{"formula": "amorphous In-Ga-Zn-O (In:Ga:Zn = 3:2:1)", "case": "O atom (neighbours Ga at 1.88 Å (which has 4 O), In at 2.22 Å (6 O), In at 2.23 Å (6 O), In at 2.35 Å (6 O)), sample 1, generated by quenching, no defect introduced, smeared by 1 eV, energy axis anchored to the peak position measured for ZnO", "xc": "LAK with a full core hole on r²SCAN geometries", "remark": "such values missed their lab check; a learned potential made the glass", "O K-edge absorption onset at a cross section of 0.25 Mb [eV]": 532.11, "O K-edge XAS intensity-weighted average energy (IWAE, 528–548 eV) [eV]": 538.17, "1st peak energy in O K-XANES (of 2 peaks) [eV]": 534.1, "photon energy of O K-edge absorption peak 2 of 2 [eV]": 538.6}